First-principles data

[PBEsol on rescaled r²SCAN geometries] NiSi2 (Fm-3m), free-standing 0.38 nm thick (110) film, 2 atomic layers: g(EF), electronic density of states per atom at the Fermi level = 0.347 states/(eV atom)
[r²SCAN on PBEsol geometries] Ru2Al3 (#139), chemical (antisite) disorder, long-range order parameter 0.75, where 1 is ordered and 0 random (remark: run without spin, though such a defect may be magnetic): g(EF), electronic density of states per atom at the Fermi level = 0.40 states/(eV atom), total energy per atom referenced to the perfect lattice = 0.195 eV/atom
[r²SCAN on PBEsol geometries] TiSi2 (Fddd), randomly placed Ti vacancies, 2.9 per 100 lattice sites, or 9% of the Ti sites: g(EF), electronic density of states per atom at the Fermi level = 0.35 states/(eV atom)
[RPBE on rescaled r²SCAN geometries] ruthenium metal (Ru) (#194), freestanding NW (wire axis ∥ [0001], D = 0.99 nm), 24 atoms per repeat (remark: functionals differ widely on its moments): g(EF), electronic density of states per atom at the Fermi level = 1.79 states/(eV atom)
[r²SCAN] titanium mononitride (TiN) (#225), freestanding 2.33-nm-thick (100)-oriented thin film, 11 atomic layers: g(EF), electronic density of states per atom at the Fermi level = 0.382 states/(eV atom)
[PBEsol on rescaled r²SCAN geometries] Ta (Im-3m), free-standing 0.7 nm thick (110) film, 3 atomic layers, with 6.5 Cl atoms/nm² adsorbed in an ordered layer on the top face: N(EF) per atom of the conductor = 1.12 states/(eV atom)
[r²SCAN] rhodium aluminide (RhAl) (#221), freestanding 0.45-nm-thick (100)-oriented thin film, 3 atomic layers, both faces Al-terminated (remark: the relaxation wasn't fully converged; magnetic here, unlike the bulk, perhaps spuriously; functionals differ widely on its moments): g(EF), electronic density of states per atom at the Fermi level = 0.514 states/(eV atom)
[GGA-PBEsol] iridium (Ir) (#225), random distribution of P on the Ir sublattice, 5.8 per 100 lattice sites: g(EF), electronic density of states per atom at the Fermi level = 0.91 states/(eV atom)
[LDA on PBEsol geometries] copper (Cu) (#225), random distribution of Ru on the Cu sublattice, 2.9 per 100 lattice sites: g(EF), electronic density of states per atom at the Fermi level = 0.33 states/(eV atom)
[LDA on PBEsol geometries] non-crystalline Ru20Al80, melt-quenched (remark: a learned potential made the glass): electronic DOS N(εF) per atom = 0.32 states/(eV atom)
[r²SCAN on PBEsol geometries] CuAl2 (I4/mcm), randomly placed interstitial C atoms, 6.2 per 100 lattice sites: g(EF), electronic density of states per atom at the Fermi level = 0.27 states/(eV atom)
[LDA on PBEsol geometries] Al (Fm-3m), randomly placed Si atoms on Al sites, 12.0 per 100 lattice sites: g(EF), electronic density of states per atom at the Fermi level = 0.41 states/(eV atom)
[PBEsol + non-self-consistent spin-orbit coupling on rescaled r²SCAN geometries] TaAs (I41md), free-standing 1.21 nm thick (100) film, 7 atomic layers (remark: functionals differ widely on its moments): g(EF), electronic density of states per atom at the Fermi level = 0.486 states/(eV atom)
[r²SCAN] ruthenium monoaluminide (RuAl) (#221), freestanding NW (wire axis ∥ [100], D = 1.84 nm), 60 atoms per repeat, as Al30Ru30 (remark: magnetic here, unlike the bulk, perhaps spuriously; functionals differ widely on its moments): g(EF), electronic density of states per atom at the Fermi level = 0.673 states/(eV atom)
[GGA-PBEsol] tantalum mononitride (TaN) (#225), random distribution of O on the N sublattice, 2.9 per 100 lattice sites, or 6% of the N sites (remark: the perfect host distorts too): g(EF), electronic density of states per atom at the Fermi level = 0.34 states/(eV atom)
[PBEsol + non-self-consistent spin-orbit coupling on rescaled r²SCAN geometries] Ag (Fm-3m), free-standing 0.55 nm diameter [110] nanowire, 4 atoms per repeat: g(EF), electronic density of states per atom at the Fermi level = 0.261 states/(eV atom)
[LDA on PBEsol geometries] ZrN (Fm-3m), randomly placed N vacancies, 12.0 per 100 lattice sites, or 24% of the N sites: g(EF), electronic density of states per atom at the Fermi level = 0.41 states/(eV atom)
[PBEsol on rescaled r²SCAN geometries] Mo3Al (Pm-3n), free-standing 0.43 nm thick (100) film, 3 atomic layers, both faces Al/Mo-terminated (remark: functionals differ widely on its moments): g(EF), electronic density of states per atom at the Fermi level = 1.33 states/(eV atom)
[r²SCAN on PBEsol geometries] niobium trialuminide (Al3Nb) (#139), chemical (antisite) disorder, D022 structure, long-range order parameter 0.50, where 1 is ordered and 0 random (remark: a cell changed shape, which a film might not allow): g(EF), electronic density of states per atom at the Fermi level = 0.42 states/(eV atom), total energy per atom referenced to the perfect lattice = 0.265 eV/atom
[LDA on PBEsol geometries] TaSi2 (P6222), randomly placed interstitial O atoms, 5.8 per 100 lattice sites (remark: the interstitials may not be on their most stable site): g(EF), electronic density of states per atom at the Fermi level = 0.33 states/(eV atom)
[GGA-PBEsol] zirconium trialuminide (Al3Zr) (#139), Al lattice sites left vacant at random, D023 structure, 12.0 per 100 lattice sites, or 16% of the Al sites (remark: a cell changed shape, which a film might not allow; not fully relaxed): g(EF), electronic density of states per atom at the Fermi level = 0.48 states/(eV atom)
[LDA on PBEsol geometries] pentamolybdenum trisilicide (Mo5Si3) (#140), chemical (antisite) disorder, long-range order parameter 0.76, where 1 is ordered and 0 random: g(EF), electronic density of states per atom at the Fermi level = 0.65 states/(eV atom), total energy per atom referenced to the perfect lattice = 0.176 eV/atom
[r²SCAN] osmium (Os) (#194), freestanding NW (wire axis ∥ [2-1-10], D = 0.96 nm), 14 atoms per repeat (remark: magnetic here, unlike the bulk, perhaps spuriously; functionals differ widely on its moments; another spin state competes): g(EF), electronic density of states per atom at the Fermi level = 1.05 states/(eV atom)
[LDA on PBEsol geometries] IrAl (#221), random distribution of Al on the Ir sublattice, 6.1 per 100 lattice sites, or 12% of the Ir sites: g(EF), electronic density of states per atom at the Fermi level = 0.31 states/(eV atom)
[RPBE on rescaled r²SCAN geometries] TiAl (P4/mmm), free-standing 0.45 nm diameter [001] nanowire, indices of the four-atom cell, 4 atoms per repeat, as Al2Ti2: g(EF), electronic density of states per atom at the Fermi level = 0.519 states/(eV atom)
[LDA on PBEsol geometries] scandium trialuminide (Al3Sc) (#221), Sc lattice sites left vacant at random, 12.0 per 100 lattice sites, or 48% of the Sc sites: g(EF), electronic density of states per atom at the Fermi level = 0.39 states/(eV atom)
[RPBE on rescaled r²SCAN geometries] CoSi2 (Fm-3m), free-standing 1.24 nm thick (100) film, 9 atomic layers, both faces Si-terminated: g(EF), electronic density of states per atom at the Fermi level = 0.523 states/(eV atom)
[LDA on PBEsol geometries] non-crystalline Ni2Al3, melt-quenched (remark: a learned potential made the glass): electronic DOS N(εF) per atom = 0.33 states/(eV atom), energy above the P-3m1 crystal = 0.200 eV/atom
[RPBE on rescaled r²SCAN geometries] TiSi (Pnma), free-standing 0.54 nm thick (010) film, 3 atomic layers: g(EF), electronic density of states per atom at the Fermi level = 0.400 states/(eV atom)
[LDA on PBEsol geometries] amorphous Ti36W54N10, melt-quenched (remark: its elements have begun to separate, so it may depend on the cell's size; a learned potential made the glass): electronic DOS N(εF) per atom = 0.86 states/(eV atom)
[PBEsol + non-self-consistent spin-orbit coupling] platinum (Pt) (#225), freestanding 0.39-nm-thick (100)-oriented thin film, 2 atomic layers: g(EF), electronic density of states per atom at the Fermi level = 1.79 states/(eV atom)
[r²SCAN] molybdenum (Mo) (#229), freestanding 1.1-nm-thick (100)-oriented thin film, 7 atomic layers, with 10.1 Cl atoms/nm² adsorbed in an ordered layer on the top face (remark: its moments are unsure; a lower magnetic state may have been missed): N(EF) per atom of the conductor = 0.771 states/(eV atom)